First-principles data

RuAs in Pnma by PBEsol → electronic DOS in a window of about ±0.2 eV centered on the Fermi energy 0.656 states/eV per atom
TaP4 in P4/mmm, (101) surface, 5.4 Å film by AM05 → electronic DOS in a window of about ±0.2 eV centered on the Fermi energy 0.447 states/eV per atom